Formula	Space group	System	Theory	Result
monoclinic Nb3HfC2N2 (010) surface	Cm	thickness t = 7.7 Å	DFT (r2SCAN)	work function 4.03 eV
monoclinic TaLaCa2O6 (010) surface	C2/m	thickness t = 5.9 Å	hybrid DFT (HSE06)	electron affinity 2.08 eV